{"formula": "cubic LaUBe26", "sg": "F432", "xc": "DFT-r2SCAN", "U-projected spin moment magnitude from a calculation with spin-orbit coupling [μB]": 2.04, "total spin magnetic moment with spin-orbit coupling [μB per formula unit]": 2.48}
{"formula": "monoclinic Tl2PbTcBr8", "sg": "P2/m", "xc": "r2SCAN+rVV10", "Tc-projected spin moment magnitude from a calculation with spin-orbit coupling [μB]": 2.09}